{"formula": "LaLiSb", "sg": "No. 187", "xc": "r2SCAN+rVV10", "magnetic moment per atom [Bohr magnetons per atom]": 0.3}
{"formula": "LaGe", "sg": "No. 62", "xc": "DFT (r2SCAN)", "heat of formation [eV/atom]": -0.9}
{"formula": "Ta₃NaO₈", "sg": "No. 72", "xc": "hybrid DFT (HSE06)", "calculated energy band gap [eV]": 4.3}
{"formula": "MgHf3O", "sg": "Cmcm", "xc": "DFT (r2SCAN)", "magnetic moment per atom [Bohr magnetons per atom]": 0.0}